Calculated properties

We ran PBE on orthorhombic PbAl$_{2}$O$_{4}$ (space group Ama2, orthorhombic) and found that its density is 5.27 g/cm³, its energy above competing phases is 7 meV/atom and its cohesive energy is 5.65 eV/atom. When PbAl2O4 (P21) is measured, the density is 5640 kg/m³. When monoclinic Na$_{3}$Cu$_{2}$OsO$_{6}$ (space group C2/m, monoclinic) is calculated with r2SCAN, the volume is 11.0 Å³/atom.